{"compound": "Mo(110) (clean surface)", "system": "intact adsorbed Co(CO)3(NO), coverage 0.89 per nm²", "method": "r2SCAN on r2SCAN+rVV10 geometries", "work function of the adsorbate-covered surface [eV]": 5.20}
{"compound": "clean C54-TiSi2(001)", "system": "reacted Br2 (split into 2 × Br (on Ti)), coverage 0.64 per nm²", "method": "r2SCAN on r2SCAN+rVV10 geometries", "remark": "the thin slab distorts; the surface is metastable, as it has a lower form; other products may be lower", "work function of the adsorbate-covered surface [eV]": 4.41}
{"compound": "Ru(0001) (clean surface)", "system": "intact adsorbed Hf(NEt2)4, coverage 0.63 per nm²", "method": "r2SCAN on r2SCAN+rVV10 geometries", "work function of the adsorbate-covered surface [eV]": 3.26}
{"compound": "Cu(111) (clean surface)", "system": "intact adsorbed tricarbonyl(1,3-cyclohexadiene)ruthenium, coverage 1.14 per nm²", "method": "r2SCAN on r2SCAN+rVV10 geometries", "remark": "partly dissociated, with a bond stretched by over 18%; at best metastable, as a reacted form is lower", "work function of the adsorbate-covered surface [eV]": 4.25}
{"compound": "bare TiN(100)", "system": "adsorbed product of the step Si2Cl6 → SiCl3* + SiCl3* (SiCl3 = trichlorosilyl), coverage 0.86 per nm²", "method": "r2SCAN on r2SCAN+rVV10 geometries", "remark": "the product may have lower forms", "work function of the adsorbate-covered surface [eV]": 4.51}